{"formula": "HfMnRu2", "sg": "P4/mmm", "xc": "r²SCAN", "Hf 5d orbital occupancy per atom": 2.9, "occupied Hf 5d band center relative to the Fermi level [eV]": -2.93, "Mn 3d orbital occupancy per atom": 5.5, "occupied Mn 3d band center relative to the Fermi level [eV]": -2.84, "Ru 4d orbital occupancy per atom": 7.4, "occupied Ru 4d band center relative to the Fermi level [eV]": -2.44}
{"formula": "CH6ClNO", "sg": "Pbcm", "xc": "r2SCAN+rVV10", "C 2p orbital occupancy per atom": 3.1, "C 2p-band center vs. VBM (occupied states) [eV]": -4.52, "H 1s orbital occupancy per atom": 0.6, "H 1s-band center vs. VBM (occupied states) [eV]": -6.04, "O 2p orbital occupancy per atom": 4.6, "O 2p-band center vs. VBM (occupied states) [eV]": -3.90}
{"formula": "Tl8I4Br3F", "sg": "C2/m", "xc": "r2SCAN+rVV10", "Br 4p orbital occupancy per atom": 5.3, "Br 4p-band center vs. VBM (occupied states) [eV]": -2.48, "F 2p orbital occupancy per atom": 5.6, "F 2p-band center vs. VBM (occupied states) [eV]": -3.23}
{"formula": "PdTa4S8", "sg": "P63/mmc", "xc": "r²SCAN", "Pd 4d orbital occupancy per atom": 8.9, "occupied Pd 4d band center relative to the Fermi level [eV]": -3.17, "Ta 5d orbital occupancy per atom": 3.9, "S 3p orbital occupancy per atom": 4.4, "occupied S 3p band center relative to the Fermi level [eV]": -3.96}
{"formula": "C12H14Cl2", "sg": "P21/c", "xc": "r2SCAN+rVV10", "C 2p orbital occupancy per atom": 3.1, "H 1s orbital occupancy per atom": 0.7, "H 1s-band center vs. VBM (occupied states) [eV]": -5.65, "Cl 3p orbital occupancy per atom": 5.1, "Cl 3p-band center vs. VBM (occupied states) [eV]": -4.08}
{"formula": "Tl2O3", "sg": "Ia-3", "xc": "r²SCAN", "Tl 6s orbital occupancy per atom": 0.8, "occupied Tl 6s band center relative to the Fermi level [eV]": -5.04, "Tl 6p orbital occupancy per atom": 0.7, "occupied Tl 6p band center relative to the Fermi level [eV]": -2.59, "O 2p orbital occupancy per atom": 4.9, "occupied O 2p band center relative to the Fermi level [eV]": -2.03}
{"formula": "Y2ScHfAs4", "sg": "P2/m", "xc": "r²SCAN", "As 4p orbital occupancy per atom": 4.0, "occupied As 4p band center relative to the Fermi level [eV]": -3.30}
{"formula": "TaFeRuZn", "sg": "F-43m", "xc": "r²SCAN", "Ta 5d orbital occupancy per atom": 4.1, "occupied Ta 5d band center relative to the Fermi level [eV]": -2.79, "Fe 3d orbital occupancy per atom": 6.8, "occupied Fe 3d band center relative to the Fermi level [eV]": -2.26, "Ru 4d orbital occupancy per atom": 7.5, "occupied Ru 4d band center relative to the Fermi level [eV]": -2.67}
{"formula": "Ca5Au5Zn2", "sg": "C2/m", "xc": "r²SCAN", "Au 5d orbital occupancy per atom": 9.8, "occupied Au 5d band center relative to the Fermi level [eV]": -4.80, "Zn 3d orbital occupancy per atom": 10, "occupied Zn 3d band center relative to the Fermi level [eV]": -7.77}
{"formula": "La5Sn2As", "sg": "I4/mcm", "xc": "r²SCAN", "La 5d orbital occupancy per atom": 2.2, "occupied La 5d band center relative to the Fermi level [eV]": -1.59, "La 4f orbital occupancy per atom": 0.1, "occupied La 4f band center relative to the Fermi level [eV]": -1.30, "Sn 5s orbital occupancy per atom": 1.3, "occupied Sn 5s band center relative to the Fermi level [eV]": -7.23}
{"formula": "Nb2Mn4Ga3C3", "sg": "C2/c", "xc": "r²SCAN", "Ga 4p orbital occupancy per atom": 2.3, "occupied Ga 4p band center relative to the Fermi level [eV]": -3.87, "C 2p orbital occupancy per atom": 3.3, "occupied C 2p band center relative to the Fermi level [eV]": -4.81}
{"formula": "Co2NpCl8", "sg": "C2/c", "xc": "r2SCAN+U+rVV10", "Co 3d orbital occupancy per atom": 7.2, "Co 3d-band center vs. VBM (occupied states) [eV]": -3.23, "Np 6d orbital occupancy per atom": 2.1, "Np 5f orbital occupancy per atom": 3.8, "Np 5f-band center vs. VBM (occupied states) [eV]": -0.65, "Cl 3p orbital occupancy per atom": 5.4}
{"formula": "Lu2Mo4O15", "sg": "P21/c", "xc": "r²SCAN", "O 2p orbital occupancy per atom": 4.7, "O 2p-band center vs. VBM (occupied states) [eV]": -1.93}
{"formula": "Au5InGa", "sg": "P4/mmm", "xc": "r²SCAN", "Au 5d orbital occupancy per atom": 9.7, "occupied Au 5d band center relative to the Fermi level [eV]": -4.65, "In 5s orbital occupancy per atom": 1.3, "occupied In 5s band center relative to the Fermi level [eV]": -6.16, "In 5p orbital occupancy per atom": 2.3, "occupied In 5p band center relative to the Fermi level [eV]": -4.25}
{"formula": "CoAl3", "sg": "C2/m", "xc": "r²SCAN", "Co 3d orbital occupancy per atom": 8.1, "occupied Co 3d band center relative to the Fermi level [eV]": -1.93, "Al 3p orbital occupancy per atom": 2.2, "occupied Al 3p band center relative to the Fermi level [eV]": -4.04}
{"formula": "Sr5SiSb2", "sg": "Pnma", "xc": "r2SCAN+rVV10", "Si 3p orbital occupancy per atom": 4.4, "Si 3p-band center vs. VBM (occupied states) [eV]": -0.51, "Sb 5s orbital occupancy per atom": 1.8, "Sb 5s-band center vs. VBM (occupied states) [eV]": -8.21, "Sb 5p orbital occupancy per atom": 4.9, "Sb 5p-band center vs. VBM (occupied states) [eV]": -1.36}
{"formula": "KAgPuTeSe2", "sg": "P21/m", "xc": "r2SCAN+rVV10", "K 3p orbital occupancy per atom": 6.0, "occupied K 3p band center relative to the Fermi level [eV]": -13.77, "Ag 4d orbital occupancy per atom": 9.8, "occupied Ag 4d band center relative to the Fermi level [eV]": -4.16, "Pu 6d orbital occupancy per atom": 2.4, "Pu 5f orbital occupancy per atom": 5.1}
{"formula": "La2ScZn3Ga4", "sg": "P-4m2", "xc": "r²SCAN", "La 5d orbital occupancy per atom": 2.3, "occupied La 5d band center relative to the Fermi level [eV]": -2.07, "La 4f orbital occupancy per atom": 0.2, "occupied La 4f band center relative to the Fermi level [eV]": -1.32, "Sc 3d orbital occupancy per atom": 1.8, "occupied Sc 3d band center relative to the Fermi level [eV]": -1.34}
{"formula": "Mg2PtZn", "sg": "Pmmn", "xc": "r²SCAN", "Pt 5d orbital occupancy per atom": 9.4, "occupied Pt 5d band center relative to the Fermi level [eV]": -3.46, "Zn 3d orbital occupancy per atom": 10, "occupied Zn 3d band center relative to the Fermi level [eV]": -7.71}
{"formula": "Ag3Pb2PaSe6", "sg": "C2/m", "xc": "r2SCAN+rVV10", "Ag 4d orbital occupancy per atom": 9.8, "Ag 4d-band center vs. VBM (occupied states) [eV]": -3.66, "Pb 6s orbital occupancy per atom": 1.9, "Pb 6s-band center vs. VBM (occupied states) [eV]": -7.38, "Pb 6p orbital occupancy per atom": 1.6, "Pa 6d orbital occupancy per atom": 2.7}
{"formula": "Sr3Cu8Sn4", "sg": "P63mc", "xc": "r²SCAN", "Cu 3d orbital occupancy per atom": 9.8, "occupied Cu 3d band center relative to the Fermi level [eV]": -3.02, "Sn 5s orbital occupancy per atom": 1.6, "occupied Sn 5s band center relative to the Fermi level [eV]": -7.56, "Sn 5p orbital occupancy per atom": 3.7, "occupied Sn 5p band center relative to the Fermi level [eV]": -2.53}
{"formula": "Li2MnO2", "sg": "P-3m1", "xc": "r2SCAN+U", "Mn 3d orbital occupancy per atom": 5.2, "Mn 3d-band center vs. VBM (occupied states) [eV]": -2.60, "O 2p orbital occupancy per atom": 5.4, "O 2p-band center vs. VBM (occupied states) [eV]": -3.16}
{"formula": "MnFeIrGa", "sg": "F-43m", "xc": "r²SCAN", "Mn 3d orbital occupancy per atom": 5.6, "occupied Mn 3d band center relative to the Fermi level [eV]": -2.77, "Fe 3d orbital occupancy per atom": 6.8, "occupied Fe 3d band center relative to the Fermi level [eV]": -2.16, "Ir 5d orbital occupancy per atom": 8.1, "occupied Ir 5d band center relative to the Fermi level [eV]": -3.38}
{"formula": "LaY2As3", "sg": "P-3m1", "xc": "r2SCAN+rVV10", "La 5d orbital occupancy per atom": 2.0, "La 4f orbital occupancy per atom": 0.2, "occupied La 4f band center relative to the Fermi level [eV]": -1.44, "Y 4d orbital occupancy per atom": 1.9, "As 4s orbital occupancy per atom": 1.5, "occupied As 4s band center relative to the Fermi level [eV]": -10.05}
{"formula": "ZrNi5P", "sg": "P4/mmm", "xc": "r²SCAN", "Zr 4d orbital occupancy per atom": 3.2, "occupied Zr 4d band center relative to the Fermi level [eV]": -3.36, "Ni 3d orbital occupancy per atom": 8.8, "occupied Ni 3d band center relative to the Fermi level [eV]": -2.47, "P 3p orbital occupancy per atom": 3.9, "occupied P 3p band center relative to the Fermi level [eV]": -5.81}
{"formula": "Ca2FeIr3Ge4", "sg": "P-4m2", "xc": "r²SCAN", "Fe 3d orbital occupancy per atom": 6.7, "occupied Fe 3d band center relative to the Fermi level [eV]": -2.75, "Ir 5d orbital occupancy per atom": 8.2, "occupied Ir 5d band center relative to the Fermi level [eV]": -3.08, "Ge 4s orbital occupancy per atom": 1.5, "occupied Ge 4s band center relative to the Fermi level [eV]": -9.41}
{"formula": "Ba2ScMoO6", "sg": "I4/mmm", "xc": "r2SCAN+U", "O 2p orbital occupancy per atom": 5.0, "O 2p-band center vs. VBM (occupied states) [eV]": -3.50}
{"formula": "LiTlInI3", "sg": "P21/m", "xc": "r2SCAN+rVV10", "Tl 6s orbital occupancy per atom": 2.0, "Tl 6s-band center vs. VBM (occupied states) [eV]": -4.61, "Tl 6p orbital occupancy per atom": 0.9, "In 5s orbital occupancy per atom": 1.9, "In 5s-band center vs. VBM (occupied states) [eV]": -2.76, "In 5p orbital occupancy per atom": 1.0}
{"formula": "PbMg(CO3)2", "sg": "R-3", "xc": "r²SCAN", "O 2p orbital occupancy per atom": 4.8, "O 2p-band center vs. VBM (occupied states) [eV]": -3.43}
{"formula": "Ti5NiSb2", "sg": "I4/mcm", "xc": "r²SCAN", "Sb 5p orbital occupancy per atom": 3.8, "occupied Sb 5p band center relative to the Fermi level [eV]": -3.87}
{"formula": "YRh2In2", "sg": "P21/m", "xc": "r²SCAN", "In 5p orbital occupancy per atom": 2.0, "occupied In 5p band center relative to the Fermi level [eV]": -2.96}
{"formula": "Hf2ON2", "sg": "P1", "xc": "r²SCAN", "Hf 5d orbital occupancy per atom": 1.9, "Hf 5d-band center vs. VBM (occupied states) [eV]": -3.44, "O 2p orbital occupancy per atom": 5.0, "O 2p-band center vs. VBM (occupied states) [eV]": -4.28, "N 2p orbital occupancy per atom": 4.2, "N 2p-band center vs. VBM (occupied states) [eV]": -2.27}